{"formula": "amorphous Ta2O5 with 4.7 OH per nm², carrying the product of Ru(chd)(CO)3 → Ru(chd)(CO)2* + CO", "case": "reaction Ru(chd)(CO)2* + H2 → Ru(chd)(CO)(H2)* + CO, 1.27 nm² cell", "xc": "r2SCAN+rVV10", "remark": "one patch of a glass that a learned potential made; the precursor's own reaction is doubtful; the slab has a lower form", "Ru–H separation at the saddle point for the bond that forms [angstrom]": 2.23, "Ru–C separation at the saddle point for the bond that breaks [angstrom]": 3.54, "lower limit of the transition-state imaginary frequency [1/cm]": 103}